First-principles data

Q: What does PET-OMat-S (machine-learned potential) give for a neutral Ge vacancy in GeSi2N4 (P21/m) (28-atom cell, from the pure elements)?
A: The defect formation energy is 8.77 eV.

Task: estimate the MACE-MPA-0 (machine-learned potential) result for a neutral Nb vacancy in TaNbN2 (Pmm2) (32-atom cell, from the pure elements).
Answer: defect formation energy 2.19 eV

Task: estimate the r²SCAN result for Ti_i^0 in tetragonal PTO (P4mm) (30-atom simulation cell, with respect to the elemental phases) (remark: doubtful: it includes the strain energy of another functional's geometry).
Answer: defect formation energy 0.62 eV

Q: What does LDA give for a neutral Zn vacancy (3-fold site) in Zn2NCl (P3m1) (under +2% of biaxial strain in the (0001) plane (on the ordered crystal's own axes), 36-atom cell, from the pure elements) (remark: doubtful: it includes the strain energy of another functional's geometry)?
A: The defect formation energy is 3.58 eV.

Task: estimate the LDA result for P_Al^0 in ordered AlP0.5As0.5 (P-4m2) (32-atom simulation cell, with respect to the elemental phases) (remark: doubtful: it includes the strain energy of another functional's geometry).
Answer: defect formation energy 2.78 eV

Task: estimate the optB88-vdW result for Li_i^0 in 2H epsilon-gallium(II) selenide (biaxially strained by -0.75% in the (0001) plane, supercell of 32 atoms, selenium-rich) (remark: doubtful: it includes the strain energy of another functional's geometry).
Answer: defect formation energy -0.40 eV

Q: What does SevenNet-l3i5 (machine-learned potential) give for a neutral Te-on-Ge antisite in alpha-GeTe (R3m) (32-atom cell, Te-rich)?
A: The defect formation energy is 0.39 eV.

Q: What does SevenNet-0 (machine-learned potential) give for Ge_Si^0 in Ge5Si (P3m1) (supercell size: 24 atoms, chemical potential limit: Ge-rich)?
A: The defect formation energy is -0.02 eV.

Task: estimate the GGA-PBEsol result for V_Rb^0 (3-fold site) in rubidium sulphide (Rb2S) (Pnma) (supercell size: 24 atoms, chemical potential limit: S-rich).
Answer: defect formation energy 0.98 eV

Q: What does LDA give for a neutral Ni vacancy in NiSi2 (Fm-3m) (24-atom cell, Si-rich) (remark: doubtful: it includes the strain energy of another functional's geometry)?
A: The defect formation energy is 1.39 eV.

Q: What does MACE-MPA-0 (machine-learned potential) give for a neutral Bi vacancy (5-fold site) in Bi2SO5 (Aem2) (32-atom cell, from the pure elements) (remark: doubtful: it includes the strain energy of another functional's geometry)?
A: The defect formation energy is 5.31 eV.

Q: What does MACE-MPA-0 (machine-learned potential) give for V_B^0 in Zn3BN3 (P4/mmm) (28-atom simulation cell, with respect to the elemental phases)?
A: The defect formation energy is 3.31 eV.